In2La6Sb (P-62m, no. 189)
functional: r2SCAN meta-GGA
La 5d orbital occupancy per atom: 2.1
mean energy of the filled lanthanum 5d states measured from the Fermi level: -1.28 eV
La 4f orbital occupancy per atom: 0.1
mean energy of the filled lanthanum 4f states measured from the Fermi level: -0.95 eV
In 5s orbital occupancy per atom: 1.2
mean energy of the filled indium 5s states measured from the Fermi level: -5.07 eV

ZnBa2SbN (P21/m, no. 11)
functional: r²SCAN+rVV10
Ba 5p orbital occupancy per atom: 6.0
centroid of the occupied Ba 5p PDOS (E_VBM = 0): -13.22 eV
Zn 3d orbital occupancy per atom: 9.9
centroid of the occupied Zn 3d PDOS (E_VBM = 0): -7.14 eV
Sb 5s orbital occupancy per atom: 1.8
centroid of the occupied Sb 5s PDOS (E_VBM = 0): -8.95 eV

NaSeO2Br (P21/m)
functional: r2SCAN meta-GGA
Se 4p orbital occupancy per atom: 2.1
centroid of the occupied Se 4p PDOS (E_VBM = 0): -5.62 eV
Br 4p orbital occupancy per atom: 5.7
centroid of the occupied Br 4p PDOS (E_VBM = 0): -0.77 eV
O 2p orbital occupancy per atom: 4.7
centroid of the occupied O 2p PDOS (E_VBM = 0): -3.66 eV

Cs8H5F3 (R-3m, no. 166)
functional: r²SCAN+rVV10
Cs 5p orbital occupancy per atom: 5.9
centroid of the occupied Cs 5p PDOS (E_VBM = 0): -8.50 eV
H 1s orbital occupancy per atom: 1.6
centroid of the occupied H 1s PDOS (E_VBM = 0): -0.71 eV
F 2p orbital occupancy per atom: 5.8
centroid of the occupied F 2p PDOS (E_VBM = 0): -3.59 eV

C8H10Cl2MnN4O2 (C2/c)
functional: r²SCAN+rVV10
N 2p orbital occupancy per atom: 3.2
centroid of the occupied N 2p PDOS (E_VBM = 0): -5.27 eV
H 1s orbital occupancy per atom: 0.5
centroid of the occupied H 1s PDOS (E_VBM = 0): -7.09 eV
Cl 3p orbital occupancy per atom: 5.7
centroid of the occupied Cl 3p PDOS (E_VBM = 0): -2.54 eV

Cs2Ga3As5O18 (C2/c, no. 15)
functional: r2SCAN meta-GGA
As 4s orbital occupancy per atom: 0.5
centroid of the occupied As 4s PDOS (E_VBM = 0): -8.65 eV
As 4p orbital occupancy per atom: 1.2
centroid of the occupied As 4p PDOS (E_VBM = 0): -4.71 eV
O 2p orbital occupancy per atom: 5.0
centroid of the occupied O 2p PDOS (E_VBM = 0): -2.31 eV

V3LaO9 (C2221, no. 20)
functional: r2SCAN meta-GGA
La 5d orbital occupancy per atom: 1.0
centroid of the occupied La 5d PDOS (E_VBM = 0): -2.73 eV
La 4f orbital occupancy per atom: 0.2
centroid of the occupied La 4f PDOS (E_VBM = 0): -1.85 eV
V 3d orbital occupancy per atom: 2.9
centroid of the occupied V 3d PDOS (E_VBM = 0): -3.26 eV

Sc4CBi2N (P-3m1, no. 164)
functional: r2SCAN meta-GGA
Bi 6p orbital occupancy per atom: 3.5
mean energy of the filled bismuth 6p states measured from the Fermi level: -3.36 eV
N 2p orbital occupancy per atom: 4.2
mean energy of the filled nitrogen 2p states measured from the Fermi level: -4.34 eV

CrCaBaF7 (P2/c, no. 13)
functional: r²SCAN+U
Ba 5p orbital occupancy per atom: 6.0
centroid of the occupied Ba 5p PDOS (E_VBM = 0): -10.31 eV
Cr 3d orbital occupancy per atom: 3.9
centroid of the occupied Cr 3d PDOS (E_VBM = 0): -2.03 eV
F 2p orbital occupancy per atom: 5.7
centroid of the occupied F 2p PDOS (E_VBM = 0): -3.43 eV

YCuSn (P63mc)
functional: r2SCAN meta-GGA
Y 4d orbital occupancy per atom: 2.2
mean energy of the filled yttrium 4d states measured from the Fermi level: -2.63 eV
Cu 3d orbital occupancy per atom: 9.7
mean energy of the filled copper 3d states measured from the Fermi level: -3.45 eV
Sn 5s orbital occupancy per atom: 1.4
mean energy of the filled tin 5s states measured from the Fermi level: -8.06 eV

C6H8O2 (C2/m)
functional: r²SCAN+rVV10
C 2p orbital occupancy per atom: 2.7
centroid of the occupied C 2p PDOS (E_VBM = 0): -4.64 eV
H 1s orbital occupancy per atom: 0.7
centroid of the occupied H 1s PDOS (E_VBM = 0): -5.37 eV
O 2p orbital occupancy per atom: 4.4
centroid of the occupied O 2p PDOS (E_VBM = 0): -3.24 eV

GaZn2La2 (Cmmm, no. 65)
functional: r2SCAN meta-GGA
La 5d orbital occupancy per atom: 2.5
mean energy of the filled lanthanum 5d states measured from the Fermi level: -1.76 eV
La 4f orbital occupancy per atom: 0.2
mean energy of the filled lanthanum 4f states measured from the Fermi level: -1.04 eV
Zn 3d orbital occupancy per atom: 9.9
mean energy of the filled zinc 3d states measured from the Fermi level: -7.29 eV

AuSb5 (C2/m, no. 12)
functional: r²SCAN+rVV10
Au 5d orbital occupancy per atom: 9.6
mean energy of the filled gold 5d states measured from the Fermi level: -4.76 eV
Sb 5s orbital occupancy per atom: 1.8
mean energy of the filled antimony 5s states measured from the Fermi level: -9.23 eV
Sb 5p orbital occupancy per atom: 3.2
mean energy of the filled antimony 5p states measured from the Fermi level: -3.31 eV

C8H16CdCl4N6O2 (P-1, no. 2)
functional: r²SCAN+rVV10
N 2p orbital occupancy per atom: 3.6
centroid of the occupied N 2p PDOS (E_VBM = 0): -5.49 eV
H 1s orbital occupancy per atom: 0.6
centroid of the occupied H 1s PDOS (E_VBM = 0): -5.88 eV
Cl 3p orbital occupancy per atom: 5.7
centroid of the occupied Cl 3p PDOS (E_VBM = 0): -1.02 eV

Sn4PtNiCa2 (Amm2, no. 38)
functional: r2SCAN meta-GGA
Ni 3d orbital occupancy per atom: 9.0
mean energy of the filled nickel 3d states measured from the Fermi level: -1.96 eV
Pt 5d orbital occupancy per atom: 9.1
mean energy of the filled platinum 5d states measured from the Fermi level: -3.87 eV
Sn 5s orbital occupancy per atom: 1.6
mean energy of the filled tin 5s states measured from the Fermi level: -7.62 eV

RhTi2C (R-3m, no. 166)
functional: r2SCAN meta-GGA
Ti 3d orbital occupancy per atom: 2.8
mean energy of the filled titanium 3d states measured from the Fermi level: -2.64 eV
Rh 4d orbital occupancy per atom: 8.4
mean energy of the filled rhodium 4d states measured from the Fermi level: -2.77 eV
C 2p orbital occupancy per atom: 3.3
mean energy of the filled carbon 2p states measured from the Fermi level: -3.53 eV

NbPrBa2O6 (P21/c, no. 14)
functional: r2SCAN meta-GGA
Ba 5p orbital occupancy per atom: 5.9
centroid of the occupied Ba 5p PDOS (E_VBM = 0): -10.67 eV
Pr 5d orbital occupancy per atom: 1.4
centroid of the occupied Pr 5d PDOS (E_VBM = 0): -2.15 eV
Nb 4d orbital occupancy per atom: 2.5
centroid of the occupied Nb 4d PDOS (E_VBM = 0): -2.99 eV

HfNp2Na3S6 (C2/m, no. 12)
functional: r2SCAN meta-GGA
Np 6d orbital occupancy per atom: 2.1
Np 5f orbital occupancy per atom: 4.1
mean energy of the filled neptunium 5f states measured from the Fermi level: -1.58 eV
Hf 5d orbital occupancy per atom: 2.7
S 3p orbital occupancy per atom: 4.7
mean energy of the filled sulfur 3p states measured from the Fermi level: -4.47 eV

C11H15BO3 (P-1, no. 2)
functional: r²SCAN+rVV10
O 2p orbital occupancy per atom: 4.8
centroid of the occupied O 2p PDOS (E_VBM = 0): -3.59 eV

InZn2Ag7Sb2 (Cmmm, no. 65)
functional: r2SCAN meta-GGA
In 5p orbital occupancy per atom: 2.5
mean energy of the filled indium 5p states measured from the Fermi level: -3.39 eV
Sb 5s orbital occupancy per atom: 1.8
mean energy of the filled antimony 5s states measured from the Fermi level: -9.52 eV
Sb 5p orbital occupancy per atom: 4.1
mean energy of the filled antimony 5p states measured from the Fermi level: -3.33 eV

La3Zr2TaN6 (C2/m)
functional: r2SCAN meta-GGA
La 5d orbital occupancy per atom: 1.7
mean energy of the filled lanthanum 5d states measured from the Fermi level: -2.89 eV
La 4f orbital occupancy per atom: 0.2
mean energy of the filled lanthanum 4f states measured from the Fermi level: -2.49 eV
Zr 4d orbital occupancy per atom: 2.1
mean energy of the filled zirconium 4d states measured from the Fermi level: -4.01 eV

InZnLa2Se5 (Cmc21, no. 36)
functional: r²SCAN+rVV10
La 5d orbital occupancy per atom: 1.8
La 4f orbital occupancy per atom: 0.2
mean energy of the filled lanthanum 4f states measured from the Fermi level: -2.72 eV
Zn 3d orbital occupancy per atom: 10
mean energy of the filled zinc 3d states measured from the Fermi level: -7.92 eV
In 5s orbital occupancy per atom: 1.4

C13H22B2N2Zn (P-1, no. 2)
functional: r²SCAN+rVV10
N 2p orbital occupancy per atom: 3.7
centroid of the occupied N 2p PDOS (E_VBM = 0): -3.75 eV
H 1s orbital occupancy per atom: 0.8
centroid of the occupied H 1s PDOS (E_VBM = 0): -3.54 eV
Zn 3d orbital occupancy per atom: 10
centroid of the occupied Zn 3d PDOS (E_VBM = 0): -4.27 eV

CuRu2Lu3 (P4/mmm, no. 123)
functional: r2SCAN meta-GGA
Lu 5d orbital occupancy per atom: 2.2
mean energy of the filled lutetium 5d states measured from the Fermi level: -2.19 eV
Lu 4f orbital occupancy per atom: 14
mean energy of the filled lutetium 4f states measured from the Fermi level: -4.17 eV
Ru 4d orbital occupancy per atom: 7.5
mean energy of the filled ruthenium 4d states measured from the Fermi level: -1.78 eV

Al7MgLa2 (P-4m2, no. 115)
functional: r2SCAN meta-GGA
La 5d orbital occupancy per atom: 2.3
mean energy of the filled lanthanum 5d states measured from the Fermi level: -2.32 eV
La 4f orbital occupancy per atom: 0.2
mean energy of the filled lanthanum 4f states measured from the Fermi level: -1.41 eV
Al 3p orbital occupancy per atom: 2.3
mean energy of the filled aluminum 3p states measured from the Fermi level: -3.18 eV

NaCoS2 (P-3m1)
functional: r2SCAN meta-GGA
Co 3d orbital occupancy per atom: 7.6
centroid of the occupied Co 3d PDOS (E_VBM = 0): -1.45 eV
S 3p orbital occupancy per atom: 4.8
centroid of the occupied S 3p PDOS (E_VBM = 0): -3.17 eV

Au3LaF12 (R-3c, no. 167)
functional: r2SCAN meta-GGA
F 2p orbital occupancy per atom: 5.5
centroid of the occupied F 2p PDOS (E_VBM = 0): -2.74 eV

EuCs3F6 (R-3m, no. 166)
functional: r2SCAN meta-GGA
Cs 5p orbital occupancy per atom: 5.9
centroid of the occupied Cs 5p PDOS (E_VBM = 0): -6.62 eV
Eu 5d orbital occupancy per atom: 1.0
centroid of the occupied Eu 5d PDOS (E_VBM = 0): -3.12 eV
Eu 4f orbital occupancy per atom: 6.1
centroid of the occupied Eu 4f PDOS (E_VBM = 0): -0.60 eV

CoSnS2O8 (P-1, no. 2)
functional: r²SCAN+U
Co 3d orbital occupancy per atom: 7.2
centroid of the occupied Co 3d PDOS (E_VBM = 0): -2.46 eV
Sn 5s orbital occupancy per atom: 1.9
centroid of the occupied Sn 5s PDOS (E_VBM = 0): -3.49 eV
Sn 5p orbital occupancy per atom: 0.8
centroid of the occupied Sn 5p PDOS (E_VBM = 0): -5.04 eV

InFe11O16 (Cmcm, no. 63)
functional: r²SCAN+U
Fe 3d orbital occupancy per atom: 5.9
centroid of the occupied Fe 3d PDOS (E_VBM = 0): -5.67 eV
In 5s orbital occupancy per atom: 0.6
centroid of the occupied In 5s PDOS (E_VBM = 0): -6.89 eV
In 5p orbital occupancy per atom: 0.8
centroid of the occupied In 5p PDOS (E_VBM = 0): -5.39 eV

Ga3IrLa3Ge2 (P-62m, no. 189)
functional: r2SCAN meta-GGA
Ga 4s orbital occupancy per atom: 1.1
mean energy of the filled gallium 4s states measured from the Fermi level: -6.66 eV
Ga 4p orbital occupancy per atom: 2.0
mean energy of the filled gallium 4p states measured from the Fermi level: -3.24 eV
Ge 4s orbital occupancy per atom: 1.3
mean energy of the filled germanium 4s states measured from the Fermi level: -8.37 eV

In4Ag3PtBa2 (P-4m2, no. 115)
functional: r2SCAN meta-GGA
Ba 5p orbital occupancy per atom: 6.0
mean energy of the filled barium 5p states measured from the Fermi level: -13.80 eV
Pt 5d orbital occupancy per atom: 9.2
mean energy of the filled platinum 5d states measured from the Fermi level: -2.85 eV
Ag 4d orbital occupancy per atom: 9.8
mean energy of the filled silver 4d states measured from the Fermi level: -5.05 eV